DFT results

Calculations on Cu3Rb2KAsP (No. 160) with r2SCAN+D3(BJ)-ATM yield a formation energy of -0.36 eV atom⁻¹. With RPA@PBEsol, we obtain for TiCoPtCu (F-43m) (remark: doubtful: it includes the strain energy of another functional's geometry) a formation energy of -0.41 eV atom⁻¹. Calculations on Zn3Sn (R-3m) with DFT-r2SCAN yield a formation energy of 0.20 eV atom⁻¹. With DFT-HSE06, we obtain for Al3RhHf2 (No. 166) (remark: doubtful: it includes the strain energy of another functional's geometry) a formation energy of -0.77 eV atom⁻¹.